DFT results

At the PBEsol + dilute-defect thermodynamics level, an added Al atom in Cu3Al in Pmmn (having taken the site of one Cu, which it pushed off, with the a axis shorter than b) (remark: not checked against measurements; a host atom left its site as it relaxed; may not be converged with the cell's size; may depend on the cell's size) shows an effective formation energy at low temperature (stoichiometric crystal) of 3.62 eV.
At the RPBE + dilute-defect thermodynamics level, one excess Sc atom in Al₂Sc in Fd-3m (on an Al site, having kicked out the Al atom) (remark: not checked against measurements) shows an effective formation energy at low temperature (stoichiometric crystal) of 4.26 eV.